Computed values

Task: estimate the optB88-vdW//rev-vdW-DF2 result for the conversion of Ti(cyclo[CCHCHCHCH])* to Ti* and cyclo[CCHCHCHCH]* on TiN(100) with both N and Ti in the terminating layer (remark: the same calculation in rev-vdW-DF2 missed its lab check).
Answer: forward activation barrier from the adsorbed reactant 2.87 eV

Task: estimate the optB88-vdW//rev-vdW-DF2 result for the reaction cyclo[CCH2CH2CHCHCH2CH2CH]* → cyclo[CCCH2CH2CHCHCH2CH2]* + H* on Ir(100) (remark: the same calculation in rev-vdW-DF2 missed its lab check).
Answer: forward activation barrier from the adsorbed reactant 0.16 eV

Q: What does RPBE//rev-vdW-DF2 give for the reaction Si3H8* → SiH3SiHSiH3* + H* on Ru/Si-terminated CsCl-type RuSi(110) with 6.2 CO per nm² preadsorbed (surface cell area 0.97 nm²) (remark: it may split as it lands; the barrier may be too high, as the path starts above the reactants' lowest state; the reactant is unbound in this method, so this means little)?
A: The forward activation barrier from the adsorbed reactant is 1.17 eV.

Task: estimate the rev-vdW-DF2 result for the decomposition of surface-bound CH3OH to surface-bound CH2OH and H on Mo(110) with 1.7 coadsorbed C6H6 per nm² (surface cell area 1.75 nm²) (remark: this method missed its lab check on clean surfaces' barriers).
Answer: forward activation barrier from the adsorbed reactant 0.66 eV and reverse activation energy relative to the separately adsorbed products 1.25 eV

Q: What does r2SCAN+rVV10//rev-vdW-DF2 give for the reaction Hf(N(CH3)2)(NH3)(Cp)* → Hf(N(CH3)2)(NH2)(Cp)* + H* on Hf/N-terminated HfN(100) (remark: the same calculation in rev-vdW-DF2 missed its lab check; the barrier may be too low, as DFT didn't follow the whole path)?
A: The forward activation barrier from the adsorbed reactant is 0.51 eV.

Task: estimate the r2SCAN+rVV10//rev-vdW-DF2 result for the reaction Ru(CH2CHCHCH2)(PhEt)* → Ru(cyclo[C(CHCH3)CHCHCHCHCH])(CH2CHCHCH2)* + H* on Ru(0001) precovered with 1.3 PhEt per nm² (1.59 nm² cell, PhEt: ethylbenzene) (remark: the same calculation in rev-vdW-DF2 missed its lab check on clean surfaces' barriers; an adsorbate's ring lies on the surface, and has nearly left its metal).
Answer: forward activation barrier from the adsorbed reactant 0.44 eV

Q: What does r2SCAN+rVV10//rev-vdW-DF2 give for the reaction AlCpCl* → Al(Cp)* + Cl* on Al/Cu-terminated θ-CuAl2(101) (remark: the same calculation in rev-vdW-DF2 missed its lab check; the top lies below the separated reactants or products)?
A: The forward activation barrier from the adsorbed reactant is -0.04 eV.

Task: estimate the rev-vdW-DF2 result for the reaction Ru(acac)2(CO)2* → Ru(acac)(CO)2* + acac* on Al-terminated RuAl(100) precovered with 1.9 CH3CH(CH2)CH3 per nm² (1.61 nm² cell, acac: acetylacetonate) (remark: this method missed its lab check on clean surfaces' barriers).
Answer: forward activation barrier from the adsorbed reactant 0.16 eV

Q: What does RPBE//rev-vdW-DF2 give for the reaction cyclo[CH(O)CHCHCH2CHCH]* → cyclo[CH(O)CHCHCHCHCH]* + H* on Rh(100)?
A: The forward activation barrier from the adsorbed reactant is 0.64 eV.

Q: What does rev-vdW-DF2 give for SiF2I(a) → SiFI(a) + F(a) on Ti5Si3(0001)-Si/Ti (remark: this method missed its lab check; the program warned about an electronic state; the barrier may be too low, as DFT didn't follow the whole path)?
A: The forward activation barrier from the adsorbed reactant is 0.50 eV.

Q: What does optB88-vdW//rev-vdW-DF2 give for the reaction CH3CH(CH3)NC(CH3)N* → CH3C(CH3)NC(CH3)N* + H* on Al/Ni-terminated NiAl(110) precovered with 12.8 Al per nm² (0.94 nm² cell) (remark: the same calculation in rev-vdW-DF2 missed its lab check on clean surfaces' barriers; the surface itself rearranges)?
A: The forward activation barrier from the adsorbed reactant is 1.54 eV, the reverse activation energy relative to the separately adsorbed products is 0.48 eV and the change in transition-state energy from the clean surface, with both energies relative to the gas is -0.47 eV.

Task: estimate the RPBE//rev-vdW-DF2 result for the reaction AlH3(N(CH3)3)* → AlH2(N(CH3)3)* + H* on Al-terminated Al3Ta(110) precovered with 3.6 N(CH3)2 per nm² (surface cell area 1.4 nm²) (remark: an adsorbed state may be short-lived; the layer rearranges into a higher form than its reference, and a lower one may exist; only an estimate, as no saddle converged; the reactant is unbound in this method, so this means little).
Answer: forward activation barrier from the adsorbed reactant 0.56 eV

Task: estimate the rev-vdW-DF2 result for the reaction H2* → 2 H* on Ni-terminated δ-Ni2Si(100) (axes b < a < c) precovered with 11.5 H per nm² (surface cell area 1.05 nm²) (remark: this method missed its lab check on clean surfaces' barriers).
Answer: forward activation barrier from the adsorbed reactant 0.54 eV, reverse activation energy relative to the separately adsorbed products 0.10 eV, transition-state energy referenced to the vapour-phase reactant 0.27 eV and change in transition-state energy from the clean surface, with both energies relative to the gas 0.41 eV

Task: estimate the RPBE//rev-vdW-DF2 result for SiH3Cl* → SiH3* + Cl* over Si-terminated tetragonal MoSi2(112) in the presence of 2.4 (CH3)3CN per nm² (surface cell area 1.65 nm²) (remark: the barrier may be too low, as DFT didn't follow the whole path; the reactant is unbound in this method, so this means little).
Answer: forward activation barrier from the adsorbed reactant 1.66 eV

Q: What does r2SCAN+rVV10//rev-vdW-DF2 give for the decomposition of surface-bound CHOH to surface-bound CH and OH on aluminum-terminated Ni2Al3(10-11) (remark: the same calculation in rev-vdW-DF2 missed its lab check)?
A: The forward activation barrier from the adsorbed reactant is 0.20 eV.

Q: What does optB88-vdW//rev-vdW-DF2 give for the elementary step NiCl2* + * → NiCl* + Cl* on Ni(111) (remark: the same calculation in rev-vdW-DF2 missed its lab check)?
A: The forward activation barrier from the adsorbed reactant is 0.32 eV and the transition-state energy referenced to the vapour-phase reactant is -2.82 eV.